Within hybrid DFT (HSE06), the hexagonal intermetallic ThNiAl (10-10) surface [P-62m, No. 189] (6.0 Å thin film) is found to have a work function of 2.90 eV.